Sc8NiRuPd5Hg [No. 129]
functional: r²SCAN
formation energy from the elements: -0.73 eV atom⁻¹

NdThB2CN3 [No. 155]
functional: r²SCAN
calculated density: 7.33 g cm⁻³
energy above the lowest-energy combination of other phases: 72 meV per atom

Na28Li4Cu [No. 99], without spin polarization
functional: r²SCAN
calculated density: 1.08 g cm⁻³
cohesive energy: 1.18 eV atom⁻¹
D(E_F): 0.424 per eV per atom

AlSi3C3NF [P-3m1], (0001) surface
functional: band alignment in G0W0 (on r²SCAN's bands)
ionisation energy of the most stable surface (G₀W₀): 10.62 eV
electron affinity χ at the G_0W_0 level: 8.26 eV

LiAlSiTe2Se2 [No. 5]
functional: derived from HSE06, and from the study of doping limits (r²SCAN+rVV10, against HSE06's band edges)
energy difference between the n-type and p-type doping limits: 1.07 eV

CsBaHO [No. 216]
functional: r²SCAN
computed band gap: 3.01 eV

KNaZnSiSe4 [No. 125]
functional: r²SCAN+rVV10
magnetic moment: 0.00 μB per atom

GeO2 [No. 60]
functional: r²SCAN
weighted surface energy of the Wulff shape: 1.40 J/m2
relative area of the most exposed facet family in the Wulff construction: 25 %
flatness of the Wulff construction: 1.02
elongation of the crystal's equilibrium form: 1.24
Wulff crystal sphericity: 0.94
formation energy E_f of 5 nm NPs: -1.689 eV atom⁻¹

Ac3Si6N11 [P-421m]
functional: r²SCAN
shear modulus: 99 GPa
Young's modulus: 250 GPa

Pb2Si2O7(11-1) surface [No. 5]
functional: r²SCAN
remark: may be polar
surface energy per unit area: 0.86 J/m2

MgZnSiO4 [Pnma]
functional: HSE
computed smallest direct band-gap energy E_g,dir: 5.24 eV

GeOsSe [No. 31], start: r²SCAN
functional: G0W0@r²SCAN
minimum direct G0W0 band gap (r2SCAN starting point): 1.24 eV
difference between the direct and fundamental band gaps (G0W0 from r2SCAN): 0.22 eV

CaMgAl2Si2N6(010) surface [No. 7]
functional: r²SCAN
ionisation energy I at the semilocal level: 5.01 eV
CBM depth below vacuum (semi-local functional): 0.72 eV

Sc2Mo3N6 [P63/mcm]
functional: r²SCAN
formation energy from the elements: -1.30 eV atom⁻¹

SrAgAlGe2(103) surface [No. 119]
functional: r²SCAN
surface energy per unit area: 0.50 J/m2

Ni3Si2 [No. 63]
functional: r²SCAN
magnetic moment: 0.00 μB per atom

TiCrIn5 [No. 65]
functional: revTPSS
V/N: 20.6 Å^3/atom

AlTaN2(10-14) surface [No. 194]
functional: r²SCAN
surface energy per unit area: 2.84 J/m2

NaNbTeO6 [R3]
functional: r²SCAN
V/N: 12.3 Å^3/atom

SnGe4Si3 [No. 215]
functional: r²SCAN
hydrogenic donor ionization energy E_D: 8.9 meV
a_B* of a hydrogen-like donor: 54.5 Å
effective static dielectric constant seen by a point charge: 14.9

AuSnO4(010) surface [No. 65]
functional: r²SCAN
WF: 7.61 eV

HfTi2Hg2C2 [No. 166]
functional: r²SCAN
formation energy from the elements: -0.72 eV atom⁻¹

RhAl [No. 198]
functional: r²SCAN
E_form of the lowest-energy stoichiometric antisite pair: 2.39 eV

Zn4Se3Br2 [I-4m2]
functional: r²SCAN+rVV10
shear modulus: 18 GPa
Young's modulus: 45 GPa